First-principles data

compound	space group	system	method	remark	result
ordered Mg0.5Zn1.5La	#123	-	r²SCAN	-	average volume per atom 23.3 Å³/atom
Rh2In2Sn(101) surface	#127	11.4 Å slab	HSE	-	calculated electronic band gap 0.00 eV
BaCa2Mg2In2(11-20) surface	#166	7.6 Å slab	HSE	-	average DOS within approximately ±0.2 eV of the Fermi level 0.714 states/eV per atom
tavorite LiFeSO4F	#2	-	HISS	doubtful	calculated largest eigenvalue gap in the neighborhood of the Fermi level 5.811 eV
ScSe	#194	neutral O at an interstitial site, cell size N_atoms = 36	DFT-LDA	-	average DOS within approximately ±0.4 eV of the Fermi level 0.610 states/eV per atom
Y4Ni4Ga	C2/m	-	mBEEF	doubtful: it includes the strain energy of another functional's geometry	enthalpy of formation -0.53 eV atom⁻¹
InAl2NAs2	#8	S on the N site, 1 out of 6	DFT-LDA	-	average DOS within approximately ±0.4 eV of the Fermi level 0.099 states/eV per atom
LiCrGe2O6(001) surface	#15	10.2 Å slab	HSE	-	calculated electronic band gap 2.83 eV
Hg6SeTe5	#6	neutral H at an interstitial site, cell size N_atoms = 24	HLE16	-	calculated gap between the highest occupied and lowest unoccupied levels 0.000 eV
Hf3ZrO8	C2/m	neutral Hf vacancy (site 2 of 2), 36-atom cell	HSE	-	mean outward displacement of first-shell atoms from the defect site 0.172 Å; greatest distance moved by any host atom 0.483 Å
CdSbO2F	#11	isolated sheet, 1-layer slab	DFT-LDA	-	E_vac − E_CBM 3.97 eV
Rb2Li4Ac2Bi3Sb	#8	-	r²SCAN	doubtful	average electron effective mass 0.65 m_0
Hf2Pt2AlBi	#122	-	r²SCAN	-	average electron effective mass 0.63 m_0
Y4As3Sb	Cmmm	Se substituting for As (site 1 of 2), 1 in 12	HSE	-	average DOS within approximately ±0.4 eV of the Fermi level 0.103 states/eV per atom
MoCoNi2Si5(100) surface	#44	7.6 Å slab	GGA-PBEsol	-	E_vac − EF 4.62 eV
InAl4Sb5	Imm2	-	GW (G0W0 from r2SCAN)	-	photon energy at which the absorption coefficient reaches 10 μm⁻¹ 2.528 eV; reflectance R at λ = 589 nm 34.87 %; real refractive index (589 nm) 3.882; k at 589 nm 0.087; real refractive index (193 nm) 0.938; k at 193 nm 2.455
ordered Cu2Te0.5Se2.5	#59	Bi on the Se site (next to 4 Cu), 1 out of 20	vdW-DF3-opt2	-	average DOS within approximately ±0.4 eV of the Fermi level 0.552 states/eV per atom
ordered LaZn3Si0.5Ge0.5	#38	-	GGA-PBEsol	-	average DOS within approximately ±0.4 eV of the Fermi level 0.286 states/eV per atom; VRH shear modulus G 56.93 GPa; aggregate Young's modulus Y (VRH) 140.1 GPa; maximum phonon frequency at Γ (simulation cell) 327.6 cm-1; ΔE_mix vs. I4mm LaZn3Si and I4mm LaZn3Ge -0.004 meV/atom; Hill-averaged Poisson ratio 0.231
Zr3PdNi3P4	#6	-	r²SCAN	-	average DOS within approximately ±0.4 eV of the Fermi level 0.321 states/eV per atom
CsScCdBr6	#149	-	GGA-PBEsol	-	average volume per atom 37.8 Å³/atom
In3Te2S2	#2	-	DFT-LDA	-	average DOS within approximately ±0.4 eV of the Fermi level 0.273 states/eV per atom
Ba2PdO2F2	#139	Rb on the Ba site, 1 out of 10	r²SCAN	-	substitutional energy 3.98 eV
BaZnAl2	R-3m	(11-20) surface, 6.5 Å film	r²SCAN	-	surface energy per unit area 0.64 J/m²
TiTa2NbC4(100) surface	#119	8.8 Å slab	rev-vdW-DF2	-	average DOS within approximately ±0.2 eV of the Fermi level 0.278 states/eV per atom
In3SbTe6	#11	Pb on the Sb site, 1 out of 4	BEEF-vdW	-	substitutional energy -0.61 eV
TaSn4Se10	#164	Te on the Se site (site 2 of 5), 1 out of 30	r2SCAN+rVV10	doubtful	average DOS within approximately ±0.4 eV of the Fermi level 0.195 states/eV per atom
ordered Mg0.2Cd0.6Hg0.2Te(010) surface	#8	6.9 Å slab	rMS-RPBEl	-	E_vac − E_VBM 5.21 eV
C3Se2Cl4	P21/m	neutral Cl-on-Se antisite, 36-atom cell	HSE06+D3(BJ)	-	calculated largest eigenvalue gap in the neighborhood of the Fermi level 1.350 eV; calculated gap between the highest occupied and lowest unoccupied levels 1.043 eV; net μ_spin per cell 1 μB; largest single-site spin moment (m_max) 0.211 μB
TiSn3O8	Immm	-	revTPSS	doubtful: it includes the strain energy of another functional's geometry	ΔE_mix vs. P42/mnm SnO2 and P42/mnm TiO2 23.07 meV/atom
Ca3Hf2ZrAs6	#12	neutral missing Hf atom, cell size N_atoms = 36	GGA-PBEsol	-	average DOS within approximately ±0.4 eV of the Fermi level 0.329 states/eV per atom
VSnS2Se2	#164	In on the Sn site, 1 out of 4	rev-vdW-DF2	-	substitutional energy 0.26 eV
Y4Pt6ZnPdCd4	Cm	-	GGA-PBEsol	-	enthalpy of formation -0.80 eV atom⁻¹